Calculated properties

[DFT-r2SCAN] CGaTi2 MAX phase, O atom occupying a C lattice site (OC), 1 of 8 replaced: density of states within about 0.4 eV of the Fermi level = 0.361 states/eV per atom
[DFT-r2SCAN] CoRhSnTi (110) surface [F-43m], 4.4 Å thick film (remark: not the ground state; doubtful: the cells may be in different spin or electronic states, so their differences needn't come from the stated change): net moment = 0.11 μB/atom
[DFT-r2SCAN] Li2ZrO3 [Cmmm], (100) surface, 8.4 Å film: electron affinity = 1.17 eV
[DFT-PBEsol] ordered K2.5Rb0.5AuBr2 [C2]: static permittivity = 5.8
[SevenNet-l3i5 (machine-learned potential)] BiKPb [P6_3mc]: energy of formation = -0.30 eV/atom
[DFT-PBEsol] MgB7 [Imma], Ge substituting for B (site 5 of 5), 1 in 56 (remark: doubtful: it relaxed to a cell whose proportions differ from the given one's by over 8%): substitution energy = 3.67 eV
[rigid-ion Morse (force field)] ZrGeO4 [I41/amd]: lowest optical phonon at the zone centre (negative if imaginary) = 121.6 cm⁻¹
[DFT-HSE06] CsF3Sn (010) surface [Pnma], 9.0 Å thick film: electron affinity = 0.98 eV
[DFT-r2SCAN] Cd2HgMg3Te6 [Cm]: energy of formation = -0.74 eV/atom
[PET-OMAD-S (machine-learned potential)] Ir3RuW4 [Fmm2]: bulk modulus = 325 GPa
[DFT-HSE06] Br3NiRb (10-10) surface [P6_3/mmc], 18.8 Å thick film (remark: not the ground state): electron affinity = 2.84 eV
[r2SCAN+SOC] Al2GaGeLa2 (11-20) surface [P-6m2], 4.3 Å thick film: calculated band gap = 0.00 eV